DFT results

We ran r2SCAN+rVV10 on the reaction B(CH3)3(g) → B(CH3)2* + CH3* (dissociative adsorption) at the two atoms of one dimer (bare Si and bare Si) on otherwise H-covered 3C-SiC(001)-2×1 (1.52 nm² cell) and found that its transition-state interatomic distance of the B–Si bond made in the reaction is 2.89 angstrom, its transition-state interatomic distance of the C–Si bond made in the reaction is 2.54 angstrom, its TS bond length of the B–C bond that is cleaved is 1.61 angstrom and its lower bound on the imaginary frequency of the transition state is 50 1/cm.